We ran r2SCAN on Al substituting for Ti in a sheet of ZrTi3Se8 (1 in 9) and found that its vacuum work function is 5.92 eV.